HSE06 gives Y₃CoAl₃Sn₂ (P31m) a density of states within about 0.4 eV of the Fermi level of 0.255 states/eV per atom.

AM05 predicts that a Br substitutional on Te in Pt₂Bi₃Te (P3̄) (sublattice concentration 1/6) has a density of states within about 0.4 eV of the Fermi level of 0.464 states/eV per atom.

HSE06 gives a N substitutional on C in Ti₆GaC (R3̄) (sublattice concentration 1/4) a density of states within about 0.4 eV of the Fermi level of 0.565 states/eV per atom.

r2SCAN+rVV10 gives Ba substituting for Ca (20-fold site) in Ca3PtNi8 (R-3m) (1 in 9) a density of states within about 0.4 eV of the Fermi level of 0.833 states/eV per atom, a spin polarisation near the Fermi level of -50.62 %, a net spin moment of the cell of 9.208 μB and a largest spin moment on one atom of 0.512 μB.